Calculated properties

At the r²SCAN level, MgRu2O6 in P42/mnm shows an elongation of the equilibrium morphology of 1.26, a flatness of the minimum-surface-energy crystal shape of 1, an average surface energy γ_avg of the Wulff particle of 1.279 J/m² and a formation energy ΔEf for a 5 nm crystallite of -1.420 eV atom⁻¹.
According to r2SCAN+rVV10, Hf3Sn in P63/mmc has a V/N of 21.2 A^3/atom.
According to HSE06, Cu2BeGeS4 in I-42m has a V/N of 17.3 A^3/atom.
According to r2SCAN+rVV10, KAg2AsSe4(101) surface in I-42m (atoms: as cut) has a semilocal ionization energy of 3.21 eV and an electron affinity (semilocal DFT) of 3.02 eV.